DFT results

A neutral H interstitial in Zn3SSe2 in P3m1 (36-atom cell) was studied in DFT (r2SCAN), where its largest shift of a host atom equals 0.528 Å.
Within DFT (PBEsol), a neutral native gadolinium interstitial (Gd_{i}) in InGd3O6 in Cmc21 (40-atom cell) is found to have a largest shift of a host atom of 0.790 Å.
A neutral native indium interstitial (In_{i}) in In2Co3O8 in C2/m (26-atom cell) was studied in DFT (r2SCAN), where its largest shift of a host atom equals 2.421 Å.
A neutral Sr interstitial in Li2SrSe2 in P-3m1 (30-atom cell) was studied in DFT (r2SCAN), where its largest shift of a host atom equals 0.300 Å.
Neutral oxygen in an interstitial position (O_{i}) in Pd2V3 in I4/mmm (25-atom cell) was studied in DFT (r2SCAN), where its largest shift of a host atom equals 0.472 Å.
Within hybrid DFT (HSE06), a neutral oxygen vacancy defect (v_{O}) (site 1 of 6) in NbZnLaBaO6 in P1 (40-atom cell) is found to have a largest shift of a host atom of 0.699 Å.
A neutral Ni interstitial in Y3PdNiCuAl3 in P3 (27-atom cell) was studied in DFT (r2SCAN), where its largest shift of a host atom equals 0.418 Å.
Neutral boron in an interstitial position (B_{i}) in SnRhSr in P4/nmm (24-atom cell) was studied in DFT (r2SCAN), where its largest shift of a host atom equals 0.724 Å.
Within DFT (r2SCAN), neutral hydrogen in an interstitial position (H_{i}) in NiIr2La2 in C2/m (30-atom cell) is found to have a largest shift of a host atom of 0.108 Å.
Neutral oxygen in an interstitial position (O_{i}) in Cu3Pd7 in C2/m (30-atom cell) was studied in DFT (r2SCAN), where its largest shift of a host atom equals 0.266 Å.
A neutral native arsenic interstitial (As_{i}) in PdRuAs in F-43m (48-atom cell) was studied in DFT (r2SCAN), where its largest shift of a host atom equals 0.129 Å.
A neutral H interstitial in Hf2S3 in R-3 (30-atom cell) was studied in DFT (r2SCAN), where its largest shift of a host atom equals 0.260 Å.
Within DFT (r2SCAN), a neutral Sn-on-In antisite (site 1 of 2) in Ba5In2Sn in Fmmm (32-atom cell) is found to have a largest shift of a host atom of 0.057 Å.
A neutral O vacancy (site 2 of 3) in CaMoSiO5 in C2/c (32-atom cell) was studied in DFT (PBEsol), where its largest shift of a host atom equals 0.295 Å.
Within DFT (r2SCAN), a neutral Cu interstitial in Pb5STe4 in C2/m (30-atom cell) is found to have a largest shift of a host atom of 0.283 Å.
Within DFT (r2SCAN), neutral oxygen in an interstitial position (O_{i}) in SnGaNi in F-43m (24-atom cell) is found to have a largest shift of a host atom of 0.065 Å.
Within DFT (r2SCAN), neutral fluorine in an interstitial position (F_{i}) in AlScMgO4 in Imma (28-atom cell) is found to have a largest shift of a host atom of 1.566 Å.
Within DFT (r2SCAN), a neutral Li interstitial in Cd2HfSnO6 in R3 (30-atom cell) is found to have a largest shift of a host atom of 0.376 Å.
Within DFT (PBEsol), a neutral native arsenic interstitial (As_{i}) in ferric arsenate in C2 (24-atom cell) is found to have a largest shift of a host atom of 2.772 Å.
Neutral nitrogen in an interstitial position (N_{i}) in Rh6BaGe4 in P-6m2 (33-atom cell) was studied in DFT (r2SCAN), where its largest shift of a host atom equals 0.321 Å.
A neutral H interstitial in CdAs2 in P41212 (24-atom cell) was studied in DFT (r2SCAN), where its largest shift of a host atom equals 0.634 Å.
A neutral native aluminum interstitial (Al_{i}) in AlGa2P3 in Cm (36-atom cell) was studied in DFT (r2SCAN), where its largest shift of a host atom equals 0.119 Å.
Neutral carbon in an interstitial position (C_{i}) in ZrLaN2 in R-3m (28-atom cell) was studied in DFT (r2SCAN), where its largest shift of a host atom equals 0.532 Å.
A neutral aluminum vacancy defect (v_{Al}) (site 3 of 3) in Al3Ag3Co in R3m (28-atom cell) was studied in DFT (PBEsol) (remark: doubtful: the cells may differ in a second way, such as a distortion that only some of them made, so their differences needn't come from the stated change), where its largest shift of a host atom equals 0.215 Å.
Within DFT (r2SCAN), a neutral gold antisite on the iridium site (Au_{Ir}) in Zn3AuIr2 in Cmmm (24-atom cell) is found to have a largest shift of a host atom of 0.067 Å.
Within DFT (r2SCAN), a neutral Ag interstitial in Mg4La5Ag in P4/mmm (40-atom cell) is found to have a largest shift of a host atom of 1.084 Å.
Within DFT (r2SCAN), a neutral native bismuth interstitial (Bi_{i}) in Bi2Au3KRb2 in R-3m (32-atom cell) is found to have a largest shift of a host atom of 1.158 Å.
Neutral hydrogen in an interstitial position (H_{i}) in Sn2In7Ag3 in P3m1 (36-atom cell) was studied in DFT (PBEsol), where its largest shift of a host atom equals 0.168 Å.
A neutral Ba interstitial in BaCaPd10 in Pmmm (24-atom cell) was studied in DFT (r2SCAN), where its largest shift of a host atom equals 0.765 Å.
Neutral oxygen in an interstitial position (O_{i}) in Mo6Nb in R-3 (35-atom cell) was studied in DFT (r2SCAN), where its largest shift of a host atom equals 0.354 Å.
Within DFT (r2SCAN), a neutral native fluorine interstitial (F_{i}) in silver monofluoride in P63/mmc (36-atom cell) is found to have a largest shift of a host atom of 0.418 Å.
A neutral fluorine vacancy defect (v_{F}) in isokite (MgCaPO4F) (32-atom cell) was studied in DFT (r2SCAN), where its largest shift of a host atom equals 0.108 Å.